{"compound": "Nb2CO2Se(100) surface", "space_group": "P21, #4", "system": "16.3 Å thick layer", "method": "DFT (PBEsol)", "avg. NN distance rNN [Å]": 2.031, "distance between the top and bottom atomic planes of the slab [Å]": 18.53, "shortest interatomic contact [Å]": 1.879}
{"compound": "TaSi2 (tantalum disilicide)", "space_group": "Fddd, #70", "system": "(001) face, 8.7 Å thick layer", "method": "DFT (PBE)", "avg. NN distance rNN [Å]": 2.572, "distance between the top and bottom atomic planes of the slab [Å]": 6.737, "shortest interatomic contact [Å]": 2.533}
{"compound": "brannerite-type cadmium metavanadate(010) surface", "system": "3.5 Å thick layer", "method": "DFT (PBEsol)", "avg. NN distance rNN [Å]": 1.750, "distance between the top and bottom atomic planes of the slab [Å]": 2.545, "shortest interatomic contact [Å]": 1.671}
{"compound": "GeCSi6(010) surface", "space_group": "Cm, #8", "system": "3.7 Å thick layer", "method": "DFT (r2SCAN)", "avg. NN distance rNN [Å]": 2.046, "distance between the top and bottom atomic planes of the slab [Å]": 3.074, "shortest interatomic contact [Å]": 1.770}
{"compound": "CuNiSeTe(11-20) surface", "space_group": "R3m, #160", "system": "7.3 Å thick layer", "method": "DFT (PBEsol)", "avg. NN distance rNN [Å]": 2.366, "distance between the top and bottom atomic planes of the slab [Å]": 6.911, "shortest interatomic contact [Å]": 2.265}
{"compound": "TiN", "space_group": "P-6m2", "system": "(11-20) surface, 5.7 Å film", "method": "DFT (PBEsol)", "avg. NN distance rNN [Å]": 1.983, "distance between the top and bottom atomic planes of the slab [Å]": 4.078, "shortest interatomic contact [Å]": 1.918}
{"compound": "LiNbO3 (lithium niobate)", "space_group": "C2/c, #15", "system": "(001) face, 4.9 Å thick layer", "method": "DFT (PBEsol)", "avg. NN distance rNN [Å]": 1.852, "distance between the top and bottom atomic planes of the slab [Å]": 3.221, "shortest interatomic contact [Å]": 1.784}
{"compound": "AgCu3O2(0001) surface", "space_group": "R-3m, #166", "system": "9.4 Å thick layer", "method": "DFT (PBE)", "avg. NN distance rNN [Å]": 1.926, "distance between the top and bottom atomic planes of the slab [Å]": 8.114, "shortest interatomic contact [Å]": 1.826}
{"compound": "ScAsSe2Te", "space_group": "R3m", "system": "sheet, 1 layer", "method": "PBE+D3(BJ)", "avg. NN distance rNN [Å]": 2.719, "thickness between the outermost atoms [Å]": 6.438, "a-axis length [Å]": 3.888}
{"compound": "CuAlAsI", "space_group": "R3m, #160", "system": "2D form, 4-layer", "method": "PBE+D3(BJ)", "avg. NN distance rNN [Å]": 2.499, "thickness between the outermost atoms [Å]": 25.16, "average interlayer spacing [Å]": 6.999}
{"compound": "Mg6SiSn2(001) surface", "space_group": "Immm, #71", "system": "14.0 Å thick layer", "method": "DFT (PBEsol)", "avg. NN distance rNN [Å]": 2.783, "distance between the top and bottom atomic planes of the slab [Å]": 11.94, "shortest interatomic contact [Å]": 2.691}
{"compound": "MgIn", "space_group": "P4/mmm", "system": "(110) surface, 4.6 Å film", "method": "DFT (PBEsol)", "avg. NN distance rNN [Å]": 3.139, "distance between the top and bottom atomic planes of the slab [Å]": 2.262, "shortest interatomic contact [Å]": 3.139}
{"compound": "PdSeS(010) surface", "space_group": "Pca21, #29", "system": "11.4 Å thick layer", "method": "DFT (PBEsol)", "avg. NN distance rNN [Å]": 2.267, "distance between the top and bottom atomic planes of the slab [Å]": 10.31, "shortest interatomic contact [Å]": 2.232}
{"compound": "MoPtNi(100) surface", "space_group": "Imm2, #44", "system": "6.7 Å thick layer", "method": "DFT (PBEsol)", "avg. NN distance rNN [Å]": 2.529, "distance between the top and bottom atomic planes of the slab [Å]": 5.249, "shortest interatomic contact [Å]": 2.481}
{"compound": "WMoC", "space_group": "P21/c", "system": "(001) surface, 6.0 Å film", "method": "DFT (PBEsol)", "avg. NN distance rNN [Å]": 2.065, "distance between the top and bottom atomic planes of the slab [Å]": 4.634, "shortest interatomic contact [Å]": 2.035}
{"compound": "BiCuSeO(100) surface", "space_group": "P4/nmm, #129", "system": "9.7 Å thick layer", "method": "DFT (r2SCAN)", "avg. NN distance rNN [Å]": 2.297, "distance between the top and bottom atomic planes of the slab [Å]": 8.112, "shortest interatomic contact [Å]": 2.143}
{"compound": "HfSnS2Se2", "space_group": "Cm, #8", "system": "2D form, 2-layer", "method": "PBE+D3(BJ)", "avg. NN distance rNN [Å]": 2.581, "thickness between the outermost atoms [Å]": 9.121, "average interlayer spacing [Å]": 6.014}
{"compound": "VNbN2", "space_group": "P-6m2", "system": "(11-20) surface, 7.1 Å film", "method": "DFT (PBEsol)", "avg. NN distance rNN [Å]": 2.017, "distance between the top and bottom atomic planes of the slab [Å]": 5.678, "shortest interatomic contact [Å]": 1.895}
{"compound": "Hg3S2Te", "space_group": "P3m1", "system": "(11-20) surface, 4.3 Å film", "method": "DFT (LDA)", "avg. NN distance rNN [Å]": 2.493, "distance between the top and bottom atomic planes of the slab [Å]": 3.086, "shortest interatomic contact [Å]": 2.438}
{"compound": "NaSbTe2(11-20) surface", "space_group": "R-3m, #166", "system": "4.4 Å thick layer", "method": "DFT (PBEsol)", "avg. NN distance rNN [Å]": 2.847, "distance between the top and bottom atomic planes of the slab [Å]": 1.907, "shortest interatomic contact [Å]": 2.773}
{"compound": "PtNiAl2(100) surface", "space_group": "Pmn21, #31", "system": "8.3 Å thick layer", "method": "DFT (PBE)", "avg. NN distance rNN [Å]": 2.493, "distance between the top and bottom atomic planes of the slab [Å]": 6.200, "shortest interatomic contact [Å]": 2.458}
{"compound": "PdCo2(10-10) surface", "space_group": "P63/mmc, #194", "system": "7.2 Å thick layer", "method": "DFT (PBE)", "avg. NN distance rNN [Å]": 2.415, "distance between the top and bottom atomic planes of the slab [Å]": 6.244, "shortest interatomic contact [Å]": 2.366}
{"compound": "α-tungsten(110) surface", "system": "6.7 Å thick layer", "method": "DFT (PBEsol)", "avg. NN distance rNN [Å]": 2.676, "distance between the top and bottom atomic planes of the slab [Å]": 4.324, "shortest interatomic contact [Å]": 2.676}
{"compound": "HfTiSi2(100) surface", "space_group": "Pmn21, #31", "system": "3.7 Å thick layer", "method": "DFT (PBEsol)", "avg. NN distance rNN [Å]": 2.511, "distance between the top and bottom atomic planes of the slab [Å]": 2.134, "shortest interatomic contact [Å]": 2.413}